Calculations on As1 Br5 K2 (space group C2, no. 5) with rMS-RPBEl (remark: doubtful) yield a CBM effective mass of 1.19 m₀.

Calculations on ordered Zn0.5Cd0.25Hg0.25Se (space group I-42m, no. 121) with LAK yield a CBM effective mass of 0.11 m₀.

Calculations on Na2CaSiSe4 (space group I-42m) with PBEsol (remark: doubtful) yield a CBM effective mass of 0.47 m₀.

With HSE06, we obtain for ordered Sr0.5Ca1.5PbSnO6 (space group P1, no. 1) a CBM effective mass of 0.42 m₀.

Calculations on Rb3K3Te2F2 (space group Fmmm) with r2SCAN+D3(BJ)-ATM yield a CBM effective mass of 0.29 m₀.

With r2SCAN, we obtain for ordered AlP0.4As0.4Sb0.2 (space group Imm2, no. 44) a CBM effective mass of 0.36 m₀.

With r2SCAN+rVV10, we obtain for SnGeTi2O6 (space group Pm) (remark: doubtful) a CBM effective mass of 2.49 m₀.

Calculations on As3 B2 In2 P1 (space group Cm, no. 8) with mBJ yield a CBM effective mass of 0.28 m₀.

With r2SCAN+rVV10, we obtain for ordered In0.4Ga0.4Al0.2Sb (space group I-4m2, no. 119) a CBM effective mass of 0.04 m₀.

With HLE17, we obtain for Cd1 Pb3 S1 Te3 (space group R3m, no. 160) (remark: doubtful) a CBM effective mass of 0.26 m₀.

Calculations on Ag1 Ba4 C2 Li1 O10 (space group I-42m, no. 121) with PBEsol yield a CBM effective mass of 1.78 m₀.

Calculations on Ag1 Au1 Ba2 O4 (space group C2/m, no. 12) with HSE06 yield a CBM effective mass of 0.72 m₀.

Calculations on HfTi2SiC4 (space group P3m1) with BEEF-vdW yield a CBM effective mass of 0.67 m₀.

With LDA, we obtain for Ga6 In1 P7 (space group Imm2, no. 44) a CBM effective mass of 0.09 m₀.

With MS-PBEl, we obtain for O4 Pb3 Zn1 (space group Pmm2, no. 25) a CBM effective mass of 0.76 m₀.

Calculations on Rb2CaBrClI2 (space group Immm) with rev-vdW-DF2 yield a CBM effective mass of 0.32 m₀.

Calculations on ordered Mg0.75Hg0.25S (space group Cmmm, no. 65) with r2SCAN yield a CBM effective mass of 0.25 m₀.

Calculations on PbFCl-type lanthanum fluoride selenide with PBEsol yield a CBM effective mass of 0.43 m₀.

Calculations on Ba1 C1 F1 (space group C2/m, no. 12) with WC yield a CBM effective mass of 0.90 m₀.

Calculations on Ag2 Ge1 S2 Se2 Sr1 (space group C2, no. 5) with HSE06 yield a CBM effective mass of 0.22 m₀.

Calculations on Pt1 S4 Se2 Zr2 (space group P3m1, no. 156) with HSE06+D3(BJ) yield a CBM effective mass of 0.62 m₀.

With PBEsol, we obtain for InGaAl3N5 (space group R3m) a CBM effective mass of 0.23 m₀.

With r2SCAN, we obtain for SrLaAgSe3 (space group Cmcm) a CBM effective mass of 0.94 m₀.

Calculations on La3 N1 O1 S1 Se1 (space group Cm, no. 8) with r2SCAN yield a CBM effective mass of 0.94 m₀.